Fe3B (I-42m), ε_biax = -3.6% in the (100) plane
functional: PBEsol+DMFT
highest long-lived on-site d-electron moment in the paramagnetic (PM) phase: 0.928 Bohr magnetons
largest equal-time local magnetic moment of any d shell: 1.960 Bohr magnetons
QP mass enhancement: 2.067

CrCo3 (I4/mmm), +1% biaxial strain in the (001) plane
functional: PBEsol+DMFT
highest long-lived on-site d-electron moment in the paramagnetic (PM) phase: 0.489 Bohr magnetons
largest equal-time local magnetic moment of any d shell: 2.080 Bohr magnetons
QP mass enhancement: 1.659

Pd3Ga (Pm-3m)
functional: PBEsol+DMFT
highest long-lived on-site d-electron moment in the paramagnetic (PM) phase: 0.051 Bohr magnetons
largest equal-time local magnetic moment of any d shell: 0.721 Bohr magnetons
QP mass enhancement: 1.087

TiGeO4 (I-4)
functional: PBEsol+DMFT
highest long-lived on-site d-electron moment in the paramagnetic (PM) phase: 0.039 Bohr magnetons
largest equal-time local magnetic moment of any d shell: 1.206 Bohr magnetons